DFT results

Q: What does DFT-PBEsol give for In2B3Sb5 (No. 160)?
A: The cell volume per atom is 23.0 Å3/atom.

Task: estimate the SevenNet-l3i5 (machine-learned potential) result for WAg2Cu (No. 123).
Answer: C11 274.5 GPa, C12 162.2 GPa, C13 142.4 GPa, C33 273.4 GPa and C44 56.08 GPa

Task: estimate the DFT (r2SCAN) result for Zn3CdSSe2Te (No. 1) (ε_[001] = +1.6%, uniaxial).
Answer: static dielectric constant ε_0 10.1

Task: estimate the OFR2 result for Ti5Ta (Cmmm).
Answer: DOS near E_F (about ±0.2 eV) 2.090 states/eV per atom

Q: What does PBEsol+DMFT give for Ti3RhCo2 (P4/mmm)?
A: The max. long-lived d moment (PM state) is 0.430 μ_B, the max. instantaneous d moment is 1.623 μ_B and the ratio of the quasiparticle effective mass to the band mass is 1.482.

Q: What does r²SCAN+rVV10 give for FePb (No. 191)?
A: The E_f is 0.31 eV/atom.

Measurements on Nb2InC (P63/mmc) find a band gap of 0 eV (a metal, no gap).
Q: What does hybrid DFT (HSE06) give for Nb2InC MAX phase (P63/mmc)?
A: The calculated band gap is 0.00 eV.

Q: What does DFT (LDA) give for aluminum orthovanadate (No. 63) (remark: doubtful)?
A: The electron band mass is 2.19 m_0.

Task: estimate the SCC-DFTB (tight binding) result for Ag (Fm-3m) (+1.5% biaxial strain in the (110) plane, other dimensions held).
Answer: DOS near E_F (about ±0.2 eV) 0.346 states/eV per atom, average band velocity magnitude at E_F 11.53 10⁵ m/s, energy difference ΔE with respect to the unstrained lattice 5.969 meV atom⁻¹ and avg. in-plane stress (+ = tension) 3.222 GPa

Q: What does optPBE-vdW give for Si2TeS3 (No. 8)?
A: The electron band mass is 0.95 m_0.

Q: What does HSEsol give for Hf2V (No. 129)?
A: The cell volume per atom is 19.1 Å3/atom.

Task: estimate the HLE16 result for CsKRb2Na4Te4 (No. 107) (remark: doubtful).
Answer: hole effective mass (harmonic mean over directions) 1.735 m_0

Q: What does DFT (r2SCAN) give for YCo2Ge2 (I4/mmm) (+3% biaxial strain in the (001) plane, other dimensions held)?
A: The DOS near E_F (about ±0.2 eV) is 0.719 states/eV per atom, the energy difference ΔE with respect to the unstrained lattice is 26.57 meV atom⁻¹ and the avg. in-plane stress (+ = tension) is 8.362 GPa.

Q: What does hybrid DFT (HSE06) give for Sc3ZrAs2 (No. 115) (cell parameters taken from Sc3ZrSb2)?
A: The DOS near E_F (about ±0.2 eV) is 0.563 states/eV per atom.

Task: estimate the r²SCAN+rVV10 result for Ta2NbC3 (Amm2).
Answer: DOS near E_F (about ±0.4 eV) 0.717 states/eV per atom

Q: What does DFT (r2SCAN) give for Na2LiInCl6 (No. 146)?
A: The static dielectric constant ε_0 is 6.3.